DFT results

CrB-type ZrAl (space group Cmcm), axes a < c < b by RPBE + Boltzmann transport with electron-phonon scattering (remark: the same calculation in r2SCAN missed its lab check) → phonon-limited electrical resistivity along a at 295 K 21.1 μΩ·cm, electrical resistivity due to phonon scattering at 295 K, current along b 55.6 μΩ·cm, ρ_c(295 K), phonon-limited 46.8 μΩ·cm, phonon-limited electrical resistivity at 295 K from the direction-averaged conductivity 34.6 μΩ·cm, phonon-limited electron mean free path at 295 K, calculated as ρλ divided by the phonon-limited resistivity 3.99 nm
CH adsorbed on the Al/Sc termination of Al3Sc(111) by rev-vdW-DF2 → q_ads (Bader) -2.04 e, ΔΦ (after minus before adsorption) at one adsorbate per 1.16 nm² -0.23 eV, highest harmonic vibrational frequency of the adsorbate 2923 cm-1
the gas-phase ion-pair formation e⁻ + B(SH) → B⁺ + SH⁻ + e⁻ by r2SCAN-D4//ωB97X-D3(BJ) (remark: not checked against measurements) → 0 K thermochemical threshold energy 10.62 eV
adsorbed SiCl3N(CH3)2 on the Si termination of C49-TiSi2(021) (indexed with a < c < b) by rev-vdW-DF2 (remark: this method missed its lab check on binding energies) → Gibbs free energy change on adsorption (harmonic) at 200 °C and 10 Pa 0.68 eV, Gibbs free energy change on adsorption (harmonic) at 300 °C and 10 Pa 0.95 eV, Gibbs free energy change on adsorption (harmonic) at 400 °C and 10 Pa 1.22 eV
polar orthorhombic (Pca21) Hf0.5Zr0.5O2 with Al on 12.5% of the cation sites, Ti on 6.25% of the cation sites and compensating vacancies on 3.12% of the O sites, stress-free, one quasi-random Hf13Zr13Al4Ti2O62 cell, uniform polarization reversal with the polar and spacer layers swapping roles by PBEsol (remark: the same calculation in r2SCAN+rVV10 missed its lab check; a more distorted form of the stress-free polar phase is lower; real films switch at far lower fields) → intrinsic switching field from the maximum slope of the energy path, forward 10.8 MV/cm, intrinsic coercive field from the maximum slope of the switching path, backward 7.0 MV/cm
cubic carbon (C) (space group Fd-3m, #227), H_i defect, in the lowest-energy configuration along its migration path by HSE06 (remark: the same calculation in r2SCAN missed its lab check) → P_min (q = +1, E_F at VBM), lowest principal value of the elastic dipole tensor P_ij (P > 0 for expansion) 5.5 eV, intermediate principal value of the force dipole tensor (elastic dipole, positive for dilation of the crystal) in the +1 charge state, E_F at the valence band top 5.8 eV, elastic dipole tensor, max. principal value (q = +1, E_F at VBM, > 0 for expansion) 19.1 eV
Rh3InPbS2 (space group R-3m), r2SCAN structure by r²SCAN → resistivity–mean free path product for transport along a, constant-λ approximation 37.0 ×10⁻¹⁶ Ω m², product of bulk resistivity and electron mean free path for current along c, with constant mean free path 105 ×10⁻¹⁶ Ω m², resistivity times electron mean free path (same λ for all states, from the directional mean of the conductivity) 47.3 ×10⁻¹⁶ Ω m²
formation of RhH(CH2CHCH2)(SiHCl2)(CO) from Rh(CH2CHCH2)(CO) and SiH2Cl2 by gas-phase oxidative addition by collision theory for hard spheres 5 Å across (remark: not checked against measurements; no saddle was found, and the real rate may be far lower; may be far slower at low pressure) → upper bound on log10(k_∞/cm³ molecule⁻¹ s⁻¹) at 100 °C -9.6, upper bound on log10(k_∞/cm³ molecule⁻¹ s⁻¹) at 200 °C -9.5, upper bound on log10(k_∞/cm³ molecule⁻¹ s⁻¹) at 300 °C -9.5, upper bound on log10(k_∞/cm³ molecule⁻¹ s⁻¹) at 400 °C -9.4
aqueous-phase reaction of F⁻ with Si(SiH3)2(OH)-SiH3 (Si cluster model) that breaks the Si-Si bond, microsolvated by 6 extra waters, 1 mol/L etchant, associative route by LC-ωPBE-D3(BJ)/SMD//B3LYP-D4 (remark: this method missed its lab check) → free energy of the pre-reaction complex with respect to the isolated reactants at 25 °C 16.9 kJ/mol, G(TS1) − G(separated reactants) for Si–F formation at 25 °C 55.3 kJ/mol, ΔG of the first intermediate (adduct) vs. separated reactants at 25 °C 41.7 kJ/mol, relative Gibbs energy ΔG of INT2 (bond cleaved, incoming group bound to the central atom, 25 °C, separated reactants as zero) 74.4 kJ/mol, relative free energy of the product complex (PC) at 25 °C, with the sum of the isolated reactants set to zero -54.4 kJ/mol
amorphous SiO2 with 4.1×10¹⁴ OH/cm², 2,2,6,6-tetramethyl-3,5-heptanedione (enol) adsorbed, supercell area of 1.45 nm² by r2SCAN+rVV10 (remark: not checked against measurements; one patch of a glass that a learned potential made; the slab has a lower form) → ΔE_ads for the molecularly adsorbed state (negative = stable) -1.26 eV
B2 RuAl (space group Pm-3m), Mg on Ru's site by PBEsol (remark: not checked against measurements) → formation energy change ΔE_form for a -1.5% hydrostatic change in cell volume 117 meV, formation energy change ΔE_form for a +1.5% hydrostatic change in cell volume -120 meV, strain-induced change in formation energy, (001) biaxial strain of -2% 149 meV, strain-induced change in formation energy, (001) biaxial strain of +2% -174 meV, change in defect formation energy at -1% strain under uniaxial stress along [100] 27 meV, change in defect formation energy at +1% strain under uniaxial stress along [100] -30 meV
Pca2_1 Hf0.5Zr0.5O2 (111) slab in vacuum (6 cation layers), polarization along c, Hf and Zr on alternating planes, (1×2) surface cell of 91 Å² with 2 OH⁻ bound to the positive side and 2 H⁺ to the negative side by r2SCAN+rVV10 (remark: not checked against measurements; sensitive to the arrangement of H; the k-mesh can miss a band edge) → EA (bulk band edge, positive polar face) 2.48 eV, depth of the bulk conduction band minimum below the vacuum level of the negative polar face 1.83 eV
Si(110):H with one Si–H bond per top-layer atom, reaction Si-H* + BCl3 → Si-BCl2* + HCl, surface cell area 1.25 nm², p = 10 Pa by transition-state theory on HSE06-D3(BJ)//r2SCAN+rVV10 (remark: r2SCAN+rVV10 missed its lab check on sticking probabilities; with estimated vibrations) → log10 k_fwd (k_fwd in s⁻¹, adsorbed reactant) at 250 °C -6.4
MoCl* + H* -> Mo* + HCl* on molybdenum(110) by optB88-vdW//rev-vdW-DF2 (remark: this method puts whole depositions too far uphill) → ΔE of reaction with adsorbates at infinite separation 2.19 eV
CsCl-type HfOs, structure optimized with r2SCAN by r2SCAN + Boltzmann transport with a constant relaxation time (remark: this method missed its lab check on Hall coefficients for a constant mean free path) → low-field ordinary Hall constant at 295 K (positive if hole-like) 7.03 ×10⁻¹⁰ m³/C
CHC adsorbed on Si-terminated hexagonal MoSi2(10-11) by rev-vdW-DF2 → shortest adsorbate-to-substrate C–Si bond distance 1.85 Å, shortest adsorbate-to-substrate C–Mo bond distance 2.29 Å, d(C–C) in the adsorbate 1.41 Å, C–H bond distance in the adsorbate 1.10 Å
cobalt disilicide (CoSi2), open ledge with line direction [11-2] on the (111)-oriented surface, fluorite structure, unreconstructed, terrace ending in a whole Si-Co-Si layer, one layer high, from the vicinal (132) surface with terraces 7.5 Å wide, second lowest-energy edge termination in PBEsol at midway chemical potentials, whose least coordinated atom is Si with 5 neighbours, stoichiometric, for the Co atom with 5 neighbours within 2.76 Å by PBEsol → outward displacement from the bulk position normal to the vicinal surface -0.05 Å, average bond length change relative to bulk -1.6 %, centre of the occupied d band (ε_d − E_F) -1.81 eV
Mg and Zr co-doped wurtzite Al0.75Sc0.25N (8.33% and 8.33% of cation sites, respectively), 0 GPa, Al28Sc12Zr4Mg4N48 quasirandom supercell, single configuration by HSE06 (remark: the same calculation in r2SCAN+rVV10 missed its lab check) → ion-clamped dielectric constant perpendicular to c 4.86, electronic dielectric constant along [0001] 5.12
(Y_Zr, V_O) defect pair at the 180° domain wall parallel to (010) in the polar orthorhombic Pca2₁ phase of ZrO2, Pbca-like wall with tetragonal mode reversed and polar layers in registry, q = +1, defect pair at (0, 0, 0) and (0.25, -0.25, -0.25) in the nonpolar parent cell, 3-fold coordinated O site, one pair per 54 Å² of wall, wall motion with O passing through the cation plane by HSE06 on r2SCAN+rVV10 geometries (remark: not checked against measurements) → domain-wall propagation barrier in the absence of the defect, at equal wall area 0.768 eV
amorphous Al2O3 with 7.2 OH per nm², reaction O-H* + Hf(NMe2)4 → O-Hf(NMe2)3* + HNMe2 (Hf(NMe2)4 = tetrakis(dimethylamido)hafnium) at a full inhibitor layer of butylphosphonic acid (bound by BuPO3H2 + OH* → PC4H10O3* + H2O; 5.4 per nm²), 1.11 nm² cell by HSE06-D3(BJ)//r2SCAN+rVV10 (remark: not checked against measurements; from a constrained structure, not a true saddle; one patch of a glass that a learned potential made; the reference layer relaxed to a lower form; the slab has a lower form) → E_TS relative to the separated reactants 13.85 eV, ΔE‡ (from the adsorbed state) 14.51 eV
O at the asymmetric 77° grain boundary (9 -5 -4 -3)/(-3 8 -5 -7) in hcp Ru, lowest arrangement found, 2.17 solute atoms per nm² by r²SCAN (remark: not checked against measurements; the solute changed the boundary's structure) → average E_seg per solute atom with respect to the preferred site in bulk Ru, negative if bound -2.58 eV
perovskite LaLuO3, (001) film at -2% biaxial strain, space group P21/m, pseudocubic axes a ≤ b, single domain at 0 K and fixed strain by r2SCAN+rVV10 with PBEsol's Born charges and ε∞ (remark: not checked against measurements) → effective dielectric constant perpendicular to the film plane over a ±1 MV/cm field range 31.6, out-of-plane polarization change ΔP_⊥ under an applied field of 1 MV/cm 2.71 μC/cm², out-of-plane energy storage density at 1 MV/cm 1.37 J/cm³
InGaZnO4 quenched into the amorphous state at 270 K ps⁻¹, O atom (bonded to 1 In and 2 Ga; 2.78 Å from the defect) at an O vacancy (charge +2; the missing O was bonded to 1 In, 1 Ga and 1 Zn; nearest metals Ga at 1.7 Å, Zn at 2.4 Å, In at 2.9 Å, Zn at 3.1 Å and In at 3.6 Å) by LAK on r2SCAN geometries (remark: such values missed their lab check; a learned potential made the glass; the structure isn't a minimum in HSE06) → C_Q (e²qQ/h) of ¹⁷O 4.37 MHz
4H-silicon carbide (space group P6_3mc, #186), Na_i defect, chemical potentials referenced to the elemental phases by r2SCAN with HSE06 band edges (remark: a lower state may be missing; not checked against measurements) → formation energy for E_F in the middle of the band gap 5.48 eV, favoured charge state with the Fermi energy at the middle of the band gap 1 e
gas-phase dissociative electron attachment e⁻ + InCl2(NEtMe) → InCl(NEtMe) + Cl⁻ by r2SCAN-D4//ωB97X-D3(BJ) (remark: not checked against measurements) → 0 K thermochemical threshold energy 0.02 eV
substitutional N at the O site in amorphous In2O3, O site, first-shell In at 2.06, 2.13, 2.21 and 2.44 Å in the undefected cell by r²SCAN (remark: a learned potential made the glass; not checked against measurements, and a related check on crystals missed; one site in one model; in a larger cell the conduction band may take its electrons) → (1+/1-) charge transition level above the VBM 0.64 eV
SrIr2B2 (space group Fddd), r2SCAN structure, axes a < b < c by LAK + Boltzmann transport with a constant mean free path (remark: not checked against measurements) → orbital contribution to the transverse MR ratio (3-axis avg., B·λ = 100 T·nm) 1.8 %, orbital contribution to the transverse MR ratio (3-axis avg., B·λ = 1000 T·nm) 57 %, longitudinal orbital magnetoresistance Δρ/ρ at Bℓ = 100 T nm, averaged over three axes 0.79 %, longitudinal orbital magnetoresistance Δρ/ρ at Bℓ = 1000 T nm, averaged over three axes 13 %
amorphous Si3N4 with surface densities of 4.3 NH2 and 4.3 NH per nm², reaction N-H* + Ru(EtCp)2 → N-Ru(EtCp)* + EtCpH (Ru(EtCp)2 = bis(ethylcyclopentadienyl)ruthenium) at a full inhibitor layer of 2,2,6,6-tetramethyl-3,5-heptanedione (enol) (bound by Hthd + NH2* → C11H19O2* + NH3; 1.7 per nm²), surface cell area 1.16 nm², p = 10 Pa by transition-state theory on r2SCAN+rVV10 (remark: not checked against measurements; from a constrained structure, not a true saddle; its edge-sharing tetrahedra may be unusually reactive; one patch of a glass that a learned potential made; the final products' energy is unknown; the slab has a lower form; with estimated vibrations) → log10 of the net rate per site in s⁻¹ at 150 °C, ignoring competing reactions -90.5, log10 of the net rate per site in s⁻¹ at 250 °C, ignoring competing reactions -73.5, log10 of the net rate per site in s⁻¹ at 350 °C, ignoring competing reactions -61.9
gas-phase reaction [GaMe2(OiPr)]2 → 2 GaMe2(OiPr) by CCSD(T)//PBE0-D3(BJ) (remark: not checked against measurements) → reaction enthalpy for dissociation at 298 K 199.0 kJ/mol
L12 MgAg3 (space group Pm-3m, #221) by LAK (remark: not checked against measurements) → combined area of the spin-up and spin-down Fermi surfaces 35.5 Å⁻², average carrier speed at the Fermi level 14.3 ×10⁵ m/s, DOS at E_F 0.275 states/(eV atom)
clean Rh(111), N atom (in C8H24N4Ta; bonded to 2 C and Ta; N-C 1.44 Å, N-Ta 2.06 Å) of reacted Ta(NMe2)5 (split into C8H24N4Ta (on Rh) and C2H6N (on Rh)), θ = 1.01 nm⁻² by RPBE ΔSCF on r2SCAN+rVV10 geometries (remark: its lab check passed, but had no case like this; other products may be lower; the hole is probably overscreened in this small cell; a charge-transfer final state, so the main line may lie higher) → N 1s core-level binding energy relative to E_F (calibrated against one experimental peak) 397.93 eV
clean W(110), ordered monolayer of the carboxylic acid C12H24O2 (R-COOH → RCOO* + ½ H2, R = undecyl), coverage 4.72 molecules nm⁻², 1 per surface cell by BEEF-vdW on rev-vdW-DF2 geometries (remark: not checked against measurements) → per-molecule reaction energy ΔE_r (from the uncoated surface and gaseous reactant, ΔE_r < 0 favorable) -2.63 eV, work function Φ of the uncoated substrate 5.07 eV